DFT results

Mg3NiO4 (space group Pm-3m)
functional: hybrid DFT (HSE06)
calculated smallest direct gap: 5.49 eV
theoretical density: 4.42 g cm⁻³

elpasolite (dipotassium sodium hexafluoroaluminate)
functional: hybrid DFT (HSE06)
calculated band gap: 9.51 eV

CsGdBeTe3 (space group Cmcm, No. 63)
functional: r²SCAN+rVV10
ΔEf: -1.22 eV per atom

Hg3MnSe4 (space group P-43m, No. 215)
functional: DFT (r2SCAN)
theoretical density: 7.11 g cm⁻³
energy relative to the most stable decomposition products: 13 meV per atom
atomization energy per atom: 2.26 eV per atom

CrCoAs (space group P-62m, No. 189)
functional: DFT-PBE
theoretical density: 7.94 g cm⁻³
energy relative to the most stable decomposition products: 24 meV per atom
atomization energy per atom: 4.21 eV per atom
density of states at the Fermi level: 0.82 per eV per atom

rocksalt hafnium carbide
functional: DFT (r2SCAN)
volume: 12.5 Å3/atom

TiNi2Si2 (space group I4/mmm, No. 139)
functional: DFT (r2SCAN)
site magnetic moment (max.): 0.12 Bohr magnetons
saturation magnetization: 0.07 T
absolute spin polarisation at the Fermi level: 15 %
ferromagnetic stabilization energy relative to the lowest competing magnetic order: 1 meV per magnetic atom

Ti5Ru7Sn3 (space group P3m1, No. 156)
functional: DFT (r2SCAN)
bulk modulus B: 207 GPa